Q: What does AM05 give for A15 W (-1% strain applied along the [111] axis) (remark: doubtful: the average over energy may be far from the value at the Fermi level itself, and can even change the other way)?
A: The density of states within about 0.2 eV of the Fermi energy is 0.357 states/eV per atom.

Q: What does DFT (r2SCAN) give for tetragonal Gd2MoO2 (gadolinium molybdenum oxide) (I4/mmm, tetragonal) (-1% strain applied along the [001] axis)?
A: The density of states within about 0.2 eV of the Fermi energy is 0.123 states/eV per atom, the spin polarisation in the vicinity of the Fermi level is -42.24 % and the max. atomic spin moment ms is 6.783 Bohr magnetons.

Task: estimate the DFT (r2SCAN) result for tetragonal CaCu6As2 (calcium copper arsenide) (P4/mmm, tetragonal) (applied [110]–[001] shear of +1.12%).
Answer: density of states within about 0.2 eV of the Fermi energy 0.299 states/eV per atom

Task: estimate the DFT (r2SCAN) result for cubic Ba2IrPtSe6 (barium iridium platinum selenide) (Fm-3m, cubic) (external pressure of 2 GPa).
Answer: density of states within about 0.2 eV of the Fermi energy 1.079 states/eV per atom

Task: estimate the DFT-PBEsol result for Ag2Cd2InGa (Pm) (+3.6% biaxial strain in the (001) plane).
Answer: density of states within about 0.2 eV of the Fermi energy 0.342 states/eV per atom, energy difference ΔE with respect to the unstrained lattice 13.39 meV per atom and average in-plane stress (tensile positive) 2.818 GPa

Q: What does DFT-PBEsol give for tetragonal MgSc2Ge2 (magnesium scandium germanide) (P4/mbm, tetragonal)?
A: The density of states within about 0.2 eV of the Fermi energy is 0.347 states/eV per atom.

Task: estimate the vdW-DF2 result for monoclinic HfTa2Te6 (hafnium tantalum telluride) (C2/m, monoclinic).
Answer: density of states within about 0.2 eV of the Fermi energy 0.595 states/eV per atom

Task: estimate the r²SCAN+SOC result for orthorhombic intermetallic BaSrMg2In6 (C222, orthorhombic) ((001) biaxial strain, ε = -3%).
Answer: density of states within about 0.2 eV of the Fermi energy 0.297 states/eV per atom